DFT results

crystal  case  method  remark  stretched Si-H bond length in the TS geometry (bond breaking) [angstrom]  rigid-slab imaginary frequency at the first-order saddle point, given as a positive number [cm-1]  transition-state net Bader charge of the adsorbate [e]  zero-point vibrational energy correction to the forward reaction barrier [eV]
splitting of surface-bound SiH4 into surface-bound SiH3 and one hydrogen adatom on the Si termination of C54-TiSi2(111) precovered with CH3CH(CH3)O at an areal density of 4.4 nm⁻²  1.36 nm² cell  rev-vdW-DF2  the layer has a lower arrangement that the search missed; the surface itself rearranges; counts from the reactant's rearranged layer; the top may be too high, as its layer is in a higher form than the reactant's; the search may have missed a lower arrangement of the layer  2.34  494  -1.07  -0.08
the reaction SiH3F* → SiH2F* + H* on Mo/Si-terminated tetragonal MoSi2(110)  -  rev-vdW-DF2  it probably has a faster way to split  2.39  109  -0.51  -0.03
SiH2Cl2* → SiHCl2* + H* on Si-precovered Ni/Si-terminated NiSi(111) (2.6 Si/nm²)  1.16 nm² cell  rev-vdW-DF2  -  1.65  56  -0.09  -0.03
SiH3I* → SiH2I* + H* on the Si-terminated tetragonal WSi2(112) surface  -  rev-vdW-DF2  DFT didn't follow the whole path  1.57  214  -0.10  -0.07